r2SCAN+rVV10 predicts that a top Mg atom (originally bonded to 5 Cl) carrying 1 PEt3 on MgCl2(10-14) (1.56 nm² cell) has a Bader charge on Mg of 1.72 e, a total Bader charge of the ligands of 0.04 e, a Δz(Mg), outward positive of 0.29 Å, a d_min(Mg–surface) of 2.44 Å and a number of remaining Mg–surface bonds of 5.